Calculations on an O atom (bonded to 2 Si at 1.62 to 1.64 Å with an angle of 145°; 4.3 Å from the defect's centre; 0.9 Å into the amorphous SiO2 from the interface) at an O vacancy (charge 0; 0.9 Å into the Si from the interface) in a stack of SiO2 film on the Si(001) substrate in model 2 with HSE06 (remark: one small model of the interface) yield a q_O (IAO, ground state) of -0.91 e.
Calculations on an O atom (bonded to 2 Si at 1.62 Å with an angle of 142°; 5.5 Å into the amorphous SiO2 from the interface) in a stack of SiO2 on strain-free, (001)-oriented Si0.75Ge0.25 with HSE06 (remark: one small model of the interface; the alloy is an ordered stand-in) yield a q_O (IAO, ground state) of -0.91 e.
Calculations on an O atom (bonded to 3 Al at 1.75 to 2.05 Å; 2.9 Å from the defect's centre; 5.1 Å into the amorphous Al2O3 from the interface at the Ga face (0001) of GaN) at an O vacancy (charge 0; 3.6 Å into the amorphous Al2O3 from the interface at the Ga face (0001) of GaN) in a stack of Al2O3 on (0001) GaN with HSE06 (remark: one small model of the interface; the glass has partly ordered) yield a q_O (IAO, ground state) of -0.91 e.
With HSE06, we obtain for an O atom (bonded to 2 Si at 1.62 to 1.68 Å with an angle of 124°; 0.2 Å into the Si from the interface) in a stack of (001)Si/Si4O5N2 structure (remark: one small model of the interface) a q_O (IAO, ground state) of -0.91 e.
With HSE06, we obtain for an O atom (bonded to 1 Si at 1.64 Å and 2 Al at 1.87 to 1.92 Å; 0.5 Å into the amorphous SiO2 from the SiO2/Al2O3 interface nearest the channel's lower face) in a stack of Si(001)/SiO2/Al2O3 stack (remark: one small model of the interface) a q_O (IAO, ground state) of -0.89 e.
Calculations on an O atom (bonded to 1 H at 0.97 Å, 1 Zn at 2.14 Å and 2 In at 2.24 to 2.34 Å; bonded to the added H; 2.3 Å into the amorphous InGaZnO4 from the interface) at a Ga vacancy with added H (charge +1; spin moment 1 μB; 2.8 Å into the amorphous InGaZnO4 from the interface) in a stack of amorphous SiO2/amorphous InGaZnO4 heterostructure with HSE06 (remark: one small model of the interface; includes a wider rearrangement of the stack) yield a q_O (IAO, ground state) of -0.86 e.
With HSE06, we obtain for an O atom (bonded to 1 Zn at 1.92 Å and 2 In at 2.06 to 2.10 Å; 3.2 Å from the defect's centre; 4.6 Å into the amorphous InGaZnO4 from the interface) at an O vacancy (charge 0; 5.2 Å into the amorphous InGaZnO4 from the interface) in a stack of amorphous HfO2/amorphous InGaZnO4 heterostructure (remark: one small model of the interface) a q_O (IAO, ground state) of -0.99 e.
Calculations on an O atom (bonded to 1 H at 1.03 Å, 1 C at 1.57 Å and 1 Si at 1.79 Å; bonded to the added H; 0.7 Å into the amorphous SiO2 from the interface at the C face (000-1) of 4H-SiC) at interstitial H (charge +1; 0.8 Å into the amorphous SiO2 from the interface at the C face (000-1) of 4H-SiC) in a stack of nitrided SiO2/4H-SiC (polar faces) with HSE06 (remark: one small model of the interface) yield a q_O (IAO, ground state) of -0.54 e.
Calculations on an O atom (bonded to 1 Si at 1.64 Å and 1 Al at 1.68 Å with an angle of 129°; 3.5 Å from the defect's centre; 0.7 Å into the amorphous SiO2 from the interface) at interstitial H (charge +1; 1.5 Å into the amorphous SiO2 from the interface) in a stack of amorphous Al2O3/amorphous SiO2 heterostructure with HSE06 (remark: one small model of the interface; includes a wider rearrangement of the stack) yield a q_O (IAO, ground state) of -0.93 e.
Calculations on an O atom (bonded to 1 H at 0.96 Å and 2 Hf at 2.09 to 2.11 Å; bonded to the added H; 0.3 Å into the monoclinic HfO2 from the interface) at interstitial H (charge +1; 0.4 Å into the amorphous SiO2 from the interface) in a stack of monoclinic HfO2(001) on amorphous SiO2 with HSE06 (remark: one small model of the interface) yield a q_O (IAO, ground state) of -0.73 e.
With HSE06, we obtain for an O atom (bonded to 3 Al at 1.79 to 1.81 Å; 2.5 Å from the defect's centre; 2.6 Å into the amorphous Al2O3 from the interface) at an O vacancy (charge +2; 3.3 Å into the amorphous Al2O3 from the interface) in a stack of Al2O3 on In0.5Ga0.5As(001) with cation termination (remark: one small model of the interface; the alloy is an ordered stand-in) a q_O (IAO, ground state) of -0.90 e.
Calculations on an O atom (bonded to 3 Zr at 2.07 to 2.21 Å; 5.8 Å into the amorphous ZrO2 from the interface) in a stack of amorphous ZrO2 on amorphous Al2O3 with HSE06 (remark: one small model of the interface) yield a q_O (IAO, ground state) of -0.81 e.